First-principles data

crystal; symmetry; case; method; remark; lowest ω_opt(Γ) (< 0 if imaginary) [cm^-1]
ordered Si0.5Ge0.125Sn0.375; Cm; -; DFT (LDA); -; 33.49
In1 Ni2 O6 P1; R3; -; CHGNet 0.3.0 (machine-learned potential); -; 116.9
tetragonal barium titanium oxide; -; -; DFT-PBEsol; -; -109.9
Si1 V1; Cmmm; keeping the TiSi lattice; AM05; -; 89.67
NaSbTe2; R-3m; +3.6% uniaxial strain along [0001], other dimensions held; PBE+D3(BJ); doubtful; 83.08
Ca2 In2 O5; Ima2; -; MACE-MPA-0+D3(BJ) (machine-learned potential); -; 41.60
ordered In0.75Ga0.25P; P-43m; -; SevenNet-0 (machine-learned potential); -; 71.82
ordered Ta0.25Nb0.75Sb; Pmm2; -; DFT (r2SCAN); -; 54.79
NbP (niobium monophosphide); I41md; -; DFT-PBE; -; 180.0
Ni4Al3Pt; Im-3m; -; PET-OMat-S (machine-learned potential); -; -74.76
SiGe; P3m1; -; PET-OMAD-S (machine-learned potential); -; 58.95
ScAl3C3; P63/mmc; +0.5% uniaxial strain along [0001]; DFT (r2SCAN); -; 62.02